Calculated properties

When an O atom (bonded to 3 In and 1 Zn; 3.69 Å from the defect) at interstitial H (charge -1; as a hydroxyl; nearest metals Zn at 2.2 Å, Zn at 2.5 Å, Zn at 2.6 Å, In at 2.8 Å and In at 2.9 Å) in amorphous In-Zn mixed oxide with a molar In-to-Zn ratio of 1:2 is calculated with DFT-r2SCAN (remark: such values missed their lab check; a learned potential made the glass; it may ionize in a larger cell; metals trap two of the electrons, and in HSE06 such forms are almost never as stable as charge +1), the ¹⁷O C_Q is 3.58 MHz and the electric field gradient asymmetry parameter is 0.50.

We ran HSE06 on r²SCAN geometries on an O atom (bonded to 1 Ga and 2 Zn; 3.30 Å from the defect) at interstitial H (charge -1; as a hydroxyl; nearest metals Ga at 2.5 Å, Ga at 2.5 Å, Ga at 2.5 Å, Zn at 2.6 Å and Ga at 3.2 Å) in amorphous Ga-Zn oxide (Ga:Zn = 5:1) (remark: such values missed their lab check; a learned potential made the glass; metals trap two of the electrons) and found that its ¹⁷O C_Q is 5.56 MHz.

We ran harmonic transition-state theory on r²SCAN+rVV10//rev-vdW-DF2 on the reaction Ni(tmeda)Cl2* → NiCl2* + tmeda* on Ni/Si-terminated NiSi(111) precovered with 2.6 H per nm² (1.54 nm² cell, tmeda: tetramethylethylenediamine) (remark: the same calculation in rev-vdW-DF2 missed its lab check on clean surfaces' barriers; an adsorbed state may be short-lived; the path may rise further; only an estimate, as no saddle converged; may be too fast, as any rise to the separated fragments isn't counted; may be bound too weakly, as this method favours another spin) and found that its decadic logarithm of the forward rate coefficient in s⁻¹ at 200 °C is 8.7, its decadic logarithm of the forward rate coefficient in s⁻¹ at 300 °C is 9.3 and its decadic logarithm of the forward rate coefficient in s⁻¹ at 400 °C is 9.8.

When the reaction Cl* + H* → HCl(g) (recombinative desorption) at the two atoms of one dimer (Ga-Cl and As-H) on otherwise clean GaAs(001) c(4×4)α (the block's central dimer, A_cell = 1.28 nm²) is calculated with r²SCAN+rVV10, the transition-state interatomic distance of the Cl–H bond made in the reaction is 1.61 Å, the TS bond length of the As–H bond that is cleaved is 1.78 Å, the TS bond length of the Ga–Cl bond that is cleaved is 2.43 Å and the lower bound on the imaginary vibrational wavenumber of the transition state is 663 cm^-1.

We ran DFT-r2SCAN on a substitutional La impurity at the Al site in platinum dialuminide in Fm-3m, no. 225 and found that its La Bader charge is 1.36 e, its La site moment, m(La) is 0 μB, its V_rel is 21.6 Å^3, its closest La-Pt contact is 2.76 Å and its closest La-Al contact is 3.15 Å.

We ran ωB97M-V/C-PCM//B3LYP-D4 on the aqueous cleavage of the Si-O bond of Si(OH)3-OH by acid hydrolysis with H3O⁺ (1 further explicit water, etchant at 1 mol/L, associative path) (remark: this method missed its lab check; in ωB97M-V/SMD it lies below a neighboring minimum, so is no barrier from that side; with so few waters the separated reactants lie too high, so the etchant seems too reactive) and found that its G_rel of the Si–O bond-forming, H-transfer transition state TS1 (25 °C, zero at separated reactants) is 48.5 kJ/mol and its ΔG_TS2 (Si-O breaking + H transfer, T = 25 °C, relative to the free reactants) is 47.0 kJ/mol.

We ran rev-vdW-DF2//r²SCAN+rVV10 on the reaction OH* + tBuOH → OtBu* + H2O (surface group's replacement) on α-cristobalite SiO2(101) with 4.9 single silanols per nm² (1.63 nm² cell) (remark: not checked against measurements) and found that its activation energy from the adsorbed state is 1.47 eV, its transition-state energy relative to the separated reactants is 0.57 eV and its Ea,rev (from adsorbed products) is 1.30 eV.

When an extra Cl atom in amorphous W4N (mean over cells, without zero-point energy) is calculated with DFT-r2SCAN (remark: not checked against measurements; a most stable site has a host atom moved to another place, and a lower one may have been missed; a learned potential made the glass), the E_sol (most stable site, per atom, vs. Cl2 gas) is 0.76 eV.

When the band of the antisymmetric Si-N stretch of N bonded to Hf and three Si (mixed with the Si-N stretch of NH bonded to Hf and Si; the lower in wavenumber of 2 such; one mode per cell) at the reacting site after the step N-Hf(NH2)(NMe2)2* + NH3 → N-Hf(NH2)2(NMe2)* + HNMe2 (earlier: Hf(NMe2)4 binds at N-H and loses NMe2 as HNMe2, then NH3 replaces the grafted group's NMe2 with NH2, releasing HNMe2) on β-Si3N4(0001) with 6.0 NH2 and 6.0 NH per nm² (1.5 nm² cell) is calculated with DFT-PBEsol (remark: another conformer than in r2SCAN+rVV10; the product may have lower forms), the average bond length for the stretching mode is 1.744 Å.

We ran r²SCAN with HSE06 band edges on a substitutional Sr impurity at the In site in ordered In0.5Al0.5P in P-4m2, no. 115 (best-case growth conditions for incorporation, μ_Sr = -2.39 eV and μ_In = -0.52 eV with the elemental standard states as zero) (remark: not checked against measurements) and found that its E_f(q = -1, EF = E_VBM) is 3.40 eV and its formation energy for EF in the middle of the band gap is 2.27 eV.

When the reaction PF3* → PF2* + F* on Mo/Si-terminated tetragonal MoSi2(110) is calculated with rev-vdW-DF2, the dTS(P-F), breaking bond is 2.05 Å, the magnitude of the TS imaginary frequency with the slab atoms held fixed is 195 cm^-1, the total net Bader charge of the adsorbed species in the TS geometry is -0.75 e and the zero-point energy correction to the forward activation energy is -0.04 eV.

When Os impurity in niobium(III) nitride in P-6m2, no. 187 (Δμi ≤ 0 and vacancy E_f ≥ 0 as the only bounds on the rich limits, no limits from other compounds) is calculated with PBEsol on r²SCAN geometries (remark: the same calculation in r2SCAN missed its lab check; may not be converged with the cell's size; this route is in doubt), the activation energy for N-vacancy-mediated diffusion at equilibrium under Nb-rich conditions, referenced to the most stable site is 7.16 eV and the equilibrium activation energy Q for diffusion via N vacancies in the N-rich limit, measured from its lowest-energy site is 15.15 eV.

When Si on Al's site next to interstitial H in alpha-Al2O3 in R-3c (net spin 0 μB at charge +2 and 1 μB at charge +1) is calculated with DD-r²SCAN (remark: it has rearranged away from the named sites; one charge is never the lowest (negative U); the pair isn't bound at some charges; other motions may carry the capture; one vibration describes it poorly; from an extrapolated curve; such barriers missed their lab check, and real ones can be far lower), the Marcus activation energy for hole capture by the defect in charge state +1 is 0.27 eV.

When a surface Hf atom (bonded to 6 O, and to O of the adsorbate; 1.1 Å below the adsorbate-free surface's top heavy atom) beside intact adsorbed N2O on clean (001)-oriented monoclinic HfO2 surface (coverage 0.95 × 10¹⁴ cm⁻²) is calculated with PBEsol ΔSCF on r²SCAN+rVV10 geometries (remark: its lab check passed, but had no case like this; the surface is metastable, as it has a lower form; its calibration, in a metal, may not carry over; less sure for a transition metal in a compound), the Hf 4f7/2 binding energy (referenced to the vacuum level of the adsorbate-free surface, calibrated to one measured line) is 21.93 eV.

When the reaction AlH(CH3)2* → AlH(CH3)* + CH3* on Al-terminated γ-TiAl(110) precovered with 10.2 CH3 per nm² (slab cell with a surface area of 1.37 nm²) is calculated with harmonic transition-state theory on r²SCAN+rVV10//rev-vdW-DF2 (remark: the same calculation in rev-vdW-DF2 missed its lab check on clean surfaces' barriers; the layer has a lower arrangement that the search missed; the surface itself rearranges; the energy of spin polarization is rev-vdW-DF2's; the layer rearranges into a higher form than its reference, and a lower one may exist; may include a further rebuilding of the surface; the slab's lower magnetic state isn't used; may be too fast, as any rise to the separated fragments isn't counted), the log10 of the probability of reaction per impinging gas molecule at 300 °C, provided the layer does not block it is -28.3.

We ran PBEsol at r²SCAN's lattice on the O self-interstitial next to the O self-interstitial in cubic yttrium sesquioxide (charge -2, C1 symmetry, local vibrational mode: the 2nd highest of 4) (remark: its lab check passed, but had no case like this; may lie within the host's longitudinal optical band) and found that its harmonic frequency ω is 622 cm^-1.

We ran r²SCAN on HSE06 geometries on a substitutional Y impurity at the Al site next to the N self-interstitial in 2H-aluminium nitride (+2 charge state, S = 1/2, symmetry close to C1) and found that its total spin-up minus spin-down population of the Al atoms is 0.07 electrons, its total spin-up minus spin-down population of the N atoms is 0.92 electrons and its total spin-up minus spin-down population of the Y atoms is 0.01 electrons.

When a Zn atom (bonded to 5 O; 3.99 Å from the defect) at an O vacancy holding two H (charge +2; as one H on metal and a hydroxyl; the missing O was bonded to 1 In and 2 Ga; nearest metals Ga at 1.9 Å, Ga at 2.2 Å, In at 2.8 Å, In at 3.4 Å and In at 3.5 Å) in a-In–Ga–Zn–O with cation ratio In:Ga:Zn = 3:1:1 is calculated with DFT-r2SCAN (remark: such values missed their lab check; a learned potential made the glass), the ⁶⁷Zn quadrupolar coupling constant C_Q is -18.9 MHz and the electric field gradient asymmetry parameter is 0.09.

We ran CCSD(T)//ωB97X-D3(BJ) on Mo(OH)2F4 + H2O → Mo(OH)3F3 + HF (gas-phase protonolysis) (remark: the same calculation in ωB97M-V missed its lab check on transition metals' reaction enthalpies) and found that its 298 K reaction enthalpy is 11.2 kJ/mol.

We ran harmonic transition-state theory on optB88-vdW//rev-vdW-DF2 on the reaction NiCp(NO)* → Ni(cyclo[CCHCHCHCH])(NO)* + H* on Si-terminated NiSi2(111) precovered with 5.2 I per nm² (1.15 nm² cell) (remark: the same calculation in rev-vdW-DF2 missed its lab check on clean surfaces' barriers; may be too fast, as any rise to the separated fragments isn't counted) and found that its log10 of the probability of reaction per impinging gas molecule at 300 °C, provided the layer does not block it is -7.5.

When the reactant complex of the gas-phase abstraction Ti(N(CH3)2)2Cl2 + CH3 → Ti(CH3NCH2)(N(CH3)2)Cl2 + CH4 (spin doublet) is calculated with ωB97X-D3(BJ), the interatomic distance R(C-H) for the bond cleaved during the reaction is 1.11 Å, the MBO(C–H) for the bond broken during the reaction is 0.94, the separation of the carbon and hydrogen atoms between which the reaction forms a bond is 3.31 Å and the carbon-hydrogen bond order from Mayer analysis for the bond that the reaction forms is 0.00.

We ran ωB97M-V//ωB97X-D3(BJ) on the gas-phase dissociative electron attachment e⁻ + Ni(CO)2(NCMe) → Ni(CO)2⁻ + MeCN (NCMe: acetonitrile) (remark: not checked against measurements; the double hybrid and the other functionals disagree) and found that its thermodynamic threshold energy at 0 K is 0.49 eV.

We ran PBEsol ΔSCF on r²SCAN+rVV10 geometries on an O atom (in ClMoO2; bonded to Mo) of the adsorbed product of the step MoO2Cl2 → MoO2Cl* + Cl* on pristine Ag(111) (coverage 0.87 × 10¹⁴ cm⁻²) (remark: its lab check passed, but had no case like this; the product may have lower forms) and found that its O 1s core-level binding energy relative to EF (calibrated against one experimental peak) is 530.13 eV.

We ran DFT-r2SCAN on Zn2SnO4 (P4122) with 6.25% of the O sites occupied by Cl (3.1×10²¹ cm⁻³) (periodic array of neutral dopants, site beside 3 Zn and 1 Sn, at the undoped r2SCAN lattice, no spin-orbit coupling) (remark: not checked against measurements) and found that its band velocity renormalization v/v_undoped at the Fermi surface (corrected for Brillouin-zone folding) is 0.95, its retained spectral weight (unfolded band, Fermi surface) is 89 %, its chlorine admixture in the band at the Fermi energy is 3.8 % and its fraction of the band on the replaced host atom prior to doping, at the Fermi surface is 3.6 %.

When monoclinic (P21/c) HfO2 with Li on 6.25% of the cation sites and compensating vacancies on 4.69% of the O sites (stress-free, one quasi-random Hf30Li2O61 cell) is calculated with DFT-PBEsol (remark: not checked against measurements), the calculated band gap (counting any defect levels) is 3.7 eV.

We ran B3LYP-D4/C-PCM on the second transition state in the aqueous cleavage of the Si-N bond of Si(NH2)2F-N(SiH3)2 (a cluster model of silicon nitride) by water (helped by NH3) (3 further explicit waters, etchant at 1 mol/L, associative path; at this point: H transfer) and found that its internuclear distance of the scissile Si–N bond to the leaving group is 1.769 Å and its abs(ν_imag) is 651 cm^-1.

We ran optB86b-vdW on AbC BaC-stacked HfSSe on HfS2, with HfSSe ordered S-Hf-Se from the bottom (stacking listed bottom to top, anions in uppercase, layers strained to a common in-plane lattice constant) (remark: not checked against measurements) and found that its electrostatic potential jump from the vacuum below to the vacuum above is -29.3 mV, its interlayer shear mode of rigid layers is 12.9 cm^-1 and its layer-breathing phonon frequency with the layers treated as rigid is 30.2 cm^-1.

When an O atom (bonded to 1 In, 1 Ga and 1 Zn; 3.19 Å from the defect) at two interstitial H from a split H2 (charge 0; as one H on metal and a hydroxyl; the metals nearest to either H are In at 1.9 Å, Zn at 2.4 Å, Zn at 2.4 Å, Zn at 2.5 Å and Zn at 2.5 Å) in amorphous In-Ga-Zn oxide (In:Ga:Zn = 2:1:2) is calculated with DFT-r2SCAN (remark: not checked against measurements; a learned potential made the glass; with the core hole its sign may differ), the ΔEB(O 1s, initial state) with respect to the pristine-film O average is -0.12 eV and the initial-state oxygen 1s core-electron binding energy minus that of the same atom without the defect is 0.02 eV.

When an O atom (in a molecule with no bond to the surface; bonded to C) of intact adsorbed benzaldehyde on Ru(0001) surface with a monolayer of hydrogen adsorbed at fcc hollow sites (coverage 0.99 × 10¹⁴ cm⁻²) is calculated with RPBE ΔSCF on r²SCAN+rVV10 geometries (remark: its lab check passed, but had no case like this; a charge-transfer final state, so the main line may lie higher), the O 1s core-level binding energy relative to EF (calibrated against one experimental peak) is 530.54 eV.

When SiH2(NEt2)2 adsorbed on bare Ti(0001) (coverage 0.64 per nm², reacted: split into SiC8H20N2 (on Ti) and 2 × H (on Ti), 1 Si-H and 1 C-H bonds opened) is calculated with r²SCAN+rVV10 (remark: the slab's magnetism is unchecked; the slab's magnetism is probably much exaggerated; some Bader basins are ill defined), the net Bader charge of the original adsorbate species is -2.92 e.

We ran r²SCAN+rVV10 on the reaction Si-O + NH3 → Si-NH2 + H-O of one molecule with one Si-O bond in amorphous Y2Si2O7 (at one 1.67 Å bond picked as typical, with the attacked Si bonded to 4 O, and the leaving O to 2 Si at an angle of 123° to the bond) (remark: this method missed its lab check on reaction energies; a learned potential made the glass; other bonds change too; the search is unsure in glasses with a metal) and found that its reaction free energy (25 °C, 1 bar of each gas) is 1.85 eV, its reaction free energy (400 °C, 1 bar of each gas) is 2.52 eV and its reaction free energy (900 °C, 1 bar of each gas) is 3.37 eV.

We ran RPBE//rev-vdW-DF2 on CNH* → CN* + H* on Si-terminated HfSi(210) (b < c < a) and found that its ETS − EIS, with the adsorbed reactant as initial state is 0.83 eV.